Simulation summary

## Pt9Zn2Sn (space group P4/mmm)
r2SCAN+rVV10 results
N(E) within ~0.4 eV of EF: 0.659 states/eV per atom

## In4Al3As4Sb3 (space group Cm), neutral Al-on-As antisite defect (site 2 of 4), supercell size: 42 atoms
DFT-r2SCAN results
remark: doubtful: the moment doesn't fit the electron count, so bands are partly filled on this k-mesh
net μ_spin per cell: 1.111 μ_B
maximum spin magnetic moment on a single atom: 0.134 μ_B

## Hf2Zr2SnSe10 (space group P-3m1), neutral Zr vacancy, 45-atom cell, from the pure elements
r2SCAN+D3(BJ) results
energy of formation: 8.39 eV

## SrAl (space group Cmcm), neutral Al vacancy (10-fold site), 32-atom cell, Al-rich
r2SCAN+D3(BJ)-ATM results
energy of formation: 1.23 eV

## Ni3Cu (space group R-3m)
WC results
N(E) within ~0.2 eV of EF: 1.369 states/eV per atom
mean magnitude of the group velocity on the Fermi surface: 2.514 10⁵ m/s
spin polarization ratio near the Fermi energy: -72.57 %
maximum spin magnetic moment on a single atom: 0.616 μ_B

## Ti2Mo2S7Te (space group P3m1)
rVV10 results
N(E) within ~0.4 eV of EF: 0.378 states/eV per atom
spin polarization ratio near the Fermi energy: 14.25 %
maximum spin magnetic moment on a single atom: 0.430 μ_B

## SnHg3Se4 (space group I-42m), In dopant on a Hg site (site 2 of 2), 1/12 substitution
rev-vdW-DF2 results
remark: doubtful: it includes the strain energy of another functional's geometry
substitution energy E_sub: -0.33 eV

## Sr3As2 (space group P-3m1)
DFT-r2SCAN results
remark: doubtful: it relaxed to a cell whose proportions differ from the given one's by over 8%
θD from elastic constants: 176.0 K